Simulation summary

Compound, Space group, System, Functional, Remark, Result
Ga5ScN6, C2/m, -, HSE, -, calculated band gap 2.92 eV
rock-salt MnN, Fm-3m, "W substituting for Mn, 1 in 16", r²SCAN, not the ground state, substitution energy 0.77 eV
tetragonal CaAu2Si2 (calcium gold silicide), "I4/mmm, tetragonal", "(100) face, 6.5 Å film", HSE, -, calculated band gap 0.00 eV
orthorhombic Fr4RbBr5 (francium rubidium bromide), "Immm, orthorhombic", "(100) face, 7.7 Å film", GGA-PBEsol, -, ionization potential (IP) 5.17 eV
Pd8Al2Sb, C2/m, "(100) surface, 19.8 Å film", r²SCAN, -, density of states within about 0.2 eV of the Fermi energy 0.400 states/eV per atom
monoclinic InAl2Cu4BS8, "C2, monoclinic", -, GGA-PBEsol, -, heat of formation -0.61 eV per atom
tetragonal Cr-Rh compound CrRh4, "I4/m, tetragonal", -, rVV10, doubtful: it includes the strain energy of another functional's geometry, heat of formation 0.00 eV per atom
triclinic Te2O3F2, "P-1, triclinic", "Se replacing O (site 3 of 3), 1 in 12", MACE-MPA-0+D3(BJ) (machine-learned potential), -, substitution energy 3.59 eV
Ir2Pt, -, "(010) film, about 12 Å thick, with Cu for the outermost Ir", vdW-DF-cx, -, work function 5.20 eV
Ta2W, -, "(110) film, about 9 Å thick ({611} on the underlying cubic axes), with Mn for the outermost W", HSE, -, density of states within about 0.2 eV of the Fermi energy 0.640 states/eV per atom; spin polarisation near the Fermi level -2.07 %; maximum local spin moment 4.040 μ_B
rhombohedral Sc2SbS(11-20) slab, "R3m, rhombohedral", 7.4 Å film, HSE, doubtful, CBM depth below vacuum 3.69 eV
cubic Y-Ag-Cu-In compound YAgCuIn(110) slab, "F-43m, cubic", 4.8 Å film, r²SCAN, -, work function 3.62 eV